Calculated properties

C5H12Te4 (space group I-4) | v2-sregTM | effective mass of electrons 1.06 m_e
AgZnGaS$_{3}$ (space group Cm), under biaxial strain of +2% in the (001) plane, other dimensions fixed | DFT (LDA) | effective mass of electrons 0.12 m_e
B-ditantalum pentoxide | DFT-HSE06 (remark: doubtful) | effective mass of electrons 1.93 m_e
KNbO3 (space group Amm2), at 10 GPa | vdW-DF2 | effective mass of electrons 0.45 m_e
ZrMoWO$_{8}$ (space group Cm) | GLLB-SC | effective mass of electrons 1.27 m_e
Zn$_{2}$OCl$_{2}$ (space group Fddd) | DFT (LDA) | effective mass of electrons 0.30 m_e
Pb3Cd2S5 (space group I4/mmm), +0.75% biaxial strain in the (100) plane | HISS+SOC | effective mass of electrons 0.22 m_e
C$_{7}$H$_{3}$F$_{2}$As (space group P2$_{1}$/m) | TASK | effective mass of electrons 3.90 m_e
C$_{10}$H$_{24}$Cu$_{2}$N$_{4}$O$_{8}$ (space group P-1), P = 0.5 GPa | r2SCAN+D3(BJ) (remark: not the ground state; doubtful: two programs disagree under rVV10) | effective mass of electrons 5.16 m_e
RbBrCl$_{2}$ (space group R-3m), ε$_{biax}$ = -2% in the (0001) plane | DFT-PBEsol | effective mass of electrons 0.98 m_e
PbSnSe$_{2}$ (space group Amm2) | rVV10 | effective mass of electrons 0.12 m_e
InNbO4 (space group P2/c), +2% biaxial strain in the (001) plane, other dimensions held | MGGAC (remark: doubtful) | effective mass of electrons 1.15 m_e
AgSc3As2Te2 (space group P-4m2) | optPBE-vdW (remark: doubtful) | effective mass of electrons 1.65 m_e
HgCoC$_{4}$N$_{4}$Se$_{4}$ (space group I-4) | HISS | effective mass of electrons 4.92 m_e
N-diniobium pentoxide (space group C2/m), ε$_{biax}$ = +1.5% in the (100) plane | HISS | effective mass of electrons 0.67 m_e; vs lab value: unstrained Nb2O5 (phase not stated): electron mass = 3 m_e (density-of-states)
LiSr$_{2}$AgO$_{4}$ (space group P4/mmm) | DFT (LDA) | effective mass of electrons 1.11 m_e